Simulation summary

Formula	Symmetry	System	Theory	Remark	Result
alpha-quartz SiO2	P3221	Ga on Si's site next to S on O's site, in its lowest form at each charge	DD-r²SCAN	not checked against measurements	relaxation volume in charge state -1 with the Fermi level at the valence band maximum 32.4 Å3; relaxation volume for q = -1, EF at the CBM 11.7 Å3; dE_f/dε_∥ ((001) biaxial strain, tension positive, charge state -1, EF = E_VBM) -145 meV/%; lowest slope of formation energy vs. tensile strain among defect orientations, uniaxial stress along [100], charge -1, Fermi level at the valence band maximum -97 meV/%; upper limit over orientations of the formation energy vs. tensile strain slope, uniaxial stress along [100], charge -1, Fermi energy at the valence band edge -28 meV/%
reaction Cu(hfac)2* → Cu(hfac)* + hfac* on Al/Cu-terminated θ-CuAl2(101)	-	hfac: hexafluoroacetylacetonate	harmonic transition-state theory on RPBE//rev-vdW-DF2	the program warned about an electronic state; it probably has a faster way to split; no saddle was found on the path; further bonds break past the saddle	log10 of the probability of reaction per surface impingement from the gas at 300 °C 0.0
hydroxylated beta-Ga2O3 (010) surface with 5.8 terminal and 5.8 bridging OH groups per square nanometre	-	reaction O-GaMe2* + OH → O-GaMe(OH)* + Me (ligand's substitution by a radical; following O-H* + GaMe3 → O-GaMe2* + CH4; the grafted Ga is bonded to one O and one OH of the surface), 1.37 nm² slab cell	r²SCAN+rVV10	not checked against measurements	reaction energy ΔE, separated reactants → separated products -1.68 eV; energy of the separated products relative to the separated reactants, at the best site found -2.29 eV; E(adsorbed products) − E(separated reactants), before desorption -1.83 eV; energy of desorption of the gaseous product 0.16 eV
a-GaZnO (Ga:Zn = 2:1)	-	Zn atom (bonded to 3 O; 3.02 Å from the defect) at an O vacancy (charge +2; the missing O was bonded to 2 Ga and 1 Zn; nearest metals Zn at 2.6 Å, Zn at 3.0 Å, Ga at 3.1 Å, Ga at 3.2 Å and Ga at 3.6 Å)	LAK on r²SCAN geometries	such values missed their lab check; a learned potential made the glass	⁶⁷Zn quadrupole coupling C_Q (eQV_zz/h) 54.8 MHz
Ti_Al at the Al-terminated θ-CuAl2(001)/O-terminated α-quartz SiO2(0001) coincidence interface	-	solute coverage 1 atom per 1.08 nm², 3:5 coincidence cell, 15° rotation, SiO2 strained 3.5% and -0.4%	RPBE	not checked against measurements; an idealized interface, with no sites tried inside the SiO2; the partner has distorted	min E_seg vs. substitutional solute in bulk CuAl2 (E_seg < 0: segregation favored) -0.20 eV
α-alumina	R-3c	complex formed by Al-site Zn and O-site N, charge -1, spin 1/2, about C1 symmetry, nucleus: Zn with 5 O at 1.94 to 2.19 Å and 1 N at 2.20 Å, part of the defect, 2.2 Å from the atom with the most spin	DD-PBE0 on HSE06 geometries	-	CQ(⁶⁷Zn) 14.2 MHz; Voronoi spin population of the atom 0.039 electrons
WBr5(a) → WBr4(a) + Br(a) on Si-terminated t-WSi2(112) predosed to a coverage of 5.6 I atoms/nm²	-	simulation cell of 1.24 nm² in the surface plane	harmonic transition-state theory on optB88-vdW//rev-vdW-DF2	the same calculation in rev-vdW-DF2 missed its lab check on clean surfaces' barriers; the surface itself rearranges; the layer has a lower arrangement that the search missed; the layer rearranges into a higher form than its reference, and a lower one may exist; may include a further rebuilding of the surface; may be too fast, as any rise to the separated fragments isn't counted	log₁₀ of the forward rate constant kf (s⁻¹) at 200 °C 7.4; log₁₀ of the forward rate constant kf (s⁻¹) at 300 °C 8.2; log₁₀ of the forward rate constant kf (s⁻¹) at 400 °C 8.8
hydrogen interstitial defect in amorphous In-Ga-Mg oxide of metal composition In:Ga:Mg = 1:1:1	-	realization no. 5 of the 154-atom cell	r2SCAN meta-GGA	a learned potential made the glass; the activation energy is too high, to judge by measurements on In-Ga-Zn oxides	macroscopic migration barrier, highest saddle on the easiest long-range path minus deepest-site energy, q = +1 1.89 eV